Simulation summary

PBEsol predicts that Sb substituting for Ge (site 1 of 2) in Si3CGe2 (P3m1) (1 in 8) has an energy of substitution of 1.1 eV.
PBEsol predicts that fcc In has a density of states within about 0.4 eV of the Fermi energy of 0.444 states/eV per atom.
When Cs2SnCl6 (Fm-3m) is measured, the band gap is 3.9 eV (vacancy-ordered double perovskite). HSEsol predicts that cubic Cs2SnCl6 (Fm-3m) has a calculated band gap of 3.8 eV.
MACE-MPA-0+D3(BJ) (machine-learned potential) predicts that neutral V_Bi (site 6 of 6) in trigonal Bi6Te5Se (P3m1) (36-atom host supercell, chemical potentials taken from the elemental phases) has a formation enthalpy of 1.3 eV.
PBE predicts that the (100) surface of Cd5S4Se (Imm2) (4.2 Å film) (remark: doubtful: it includes the strain energy of another functional's geometry) has a surface formation energy of 0.3 J m⁻².
SevenNet-l3i5 (machine-learned potential) gives a (010)-oriented monoclinic ordered NiGe0.5Si0.5 surface (P21/m) (10.1 Å thick layer) a surface formation energy of 1.4 J m⁻².
RPBE predicts that neutral V_Al (next to 1 N and 3 O) in rhombohedral Al3NO3 (R-3m) (28 atoms/cell) (remark: doubtful: the moment doesn't fit the electron count, so bands are partly filled on this k-mesh) has a net spin magnetization integrated over the cell of 0.622 Bohr magnetons and a maximum local spin moment of 0.636 Bohr magnetons.
PBE+D3 predicts that rhombohedral Sb2STe2 (R3m) has a calculated largest Eg near the Fermi energy of 0.445 eV and a calculated energy of the lowest unoccupied state relative to the highest occupied state of 0.445 eV.